compound	symmetry	case	theory	result	expt.
Ba₂SrS₃	#164	Ba-site La (LaBa), 1 in 18	DFT (r2SCAN)	cell length a 4.433 angstrom; c-axis length 10.88 angstrom; average of the 6 shortest interatomic distances from the doping site 2.982 angstrom; volumetric strain based on volume per atom -1.143 %	-
Nb₂VRh	#131	vanadium-site Mo (Mo_V), 1 in 8	DFT (r2SCAN)	cell length a 5.055 angstrom; c-axis length 5.003 angstrom; average of the 14 shortest interatomic distances from the doping site 2.940 angstrom; volumetric strain based on volume per atom 0.359 %	-
Ga₇P₂As₂Sb₃	#8	-	DFT (r2SCAN)	cell length a 7.117 angstrom; b-axis lattice constant 4.109 angstrom; c-axis length 23.64 angstrom	-
Ti₂TaGe₆	#21	Ge-site Ga (GaGe) (next to 5 Ge, 1 Ta and 4 Ti), 1 in 24	DFT (r2SCAN)	cell length a 4.934 angstrom; b-axis lattice constant 8.522 angstrom; c-axis length 6.781 angstrom; average of the 10 shortest interatomic distances from the doping site 2.774 angstrom; volumetric strain based on volume per atom 0.142 %	-
Al₂SSe₂	#109	S-site P (PS), 1 in 6	hybrid DFT (HSE06)	cell length a 6.993 angstrom; c-axis length 11.25 angstrom; average of the 2 shortest interatomic distances from the doping site 2.334 angstrom; volumetric strain based on volume per atom 0.095 %	-
lacunar spinel V₄GeSe₈	-	-	DFT (PBEsol)	cell length a 10.04 angstrom; crystal density 5.966 g/cm3; mean NN distance 2.409 angstrom; smallest interatomic separation 2.399 angstrom	a = 10.139 Å (cubic), density = 5.787 g/cm³ (cubic, calculated from X-ray cell)
Cu₂CdGeS₃Se	#8	-	hybrid DFT (HSE06)	cell length a 7.912 angstrom; b-axis lattice constant 7.884 angstrom; c-axis length 6.630 angstrom; crystal density 4.844 g/cm3; mean NN distance 2.316 angstrom; conventional-cell β 126.1 °	-
Mo₂Cr₂CN₃	#156	Cr-site vanadium (site 1 of 2), 25% V	DFT (r2SCAN)	cell length a 2.796 angstrom; c-axis length 10.90 angstrom; average of the 6 shortest interatomic distances from the doping site 2.096 angstrom; volumetric strain based on volume per atom 0.967 %	-
Ti₈C₃P₂N₃	#164	P-site As (AsP), 25% As	DFT (r2SCAN)	cell length a 3.098 angstrom; c-axis length 21.39 angstrom; average of the 6 shortest interatomic distances from the doping site 2.598 angstrom; volumetric strain based on volume per atom 0.738 %	-
NiFe	#194	Ni-site Cu (CuNi), 1 in 18	DFT (PBEsol)	cell length a 2.480 angstrom; c-axis length 8.109 angstrom; average of the 12 shortest interatomic distances from the doping site 2.491 angstrom; volumetric strain based on volume per atom 0.317 %	-
TaNb₂Ge₂	#127	Ge-site Al (AlGe), 1 in 12	DFT (r2SCAN)	cell length a 6.846 angstrom; c-axis length 3.549 angstrom; average of the 9 shortest interatomic distances from the doping site 2.680 angstrom; volumetric strain based on volume per atom 0.079 %	-
Ti2C	I41/amd	Zn substituting for Ti, 1 in 16	DFT (PBEsol)	cell length a 6.035 angstrom; c-axis length 8.515 angstrom; average of the 3 shortest interatomic distances from the doping site 2.208 angstrom; volumetric strain based on volume per atom -0.749 %	-